Computed values

molybdenum (space group Im-3m), Mo-site Pd impurity at the screw dislocation (b = 1/2⟨111⟩), slip vector 1/2⟨111⟩, line sense along ⟨111⟩, one defect per 8.1 Å of dislocation length; DFT-PBEsol; distance between Pd and its closest neighboring atom at the core 2.67 Å; net charge of Pd at the dislocation core from Löwdin population analysis 0.26 e; lowest-energy site to core center distance 1.6 Å; excess Voronoi volume of the lowest-energy site, evaluated in the undecorated dislocation core 3.3 %
elemental rhodium (space group Fm-3m), Rh-site Pd impurity at the edge dislocation (b = 1/2⟨110⟩), b = 1/2⟨110⟩, line direction ⟨112⟩, slip plane (111), defect spacing of 9.3 Å along the line; DFT-PBEsol; distance between Pd and its closest neighboring atom at the core 2.61 Å; net charge of Pd at the dislocation core from Löwdin population analysis 0.22 e; lowest-energy site to core center distance 4.4 Å; excess Voronoi volume of the lowest-energy site, evaluated in the undecorated dislocation core 7.6 %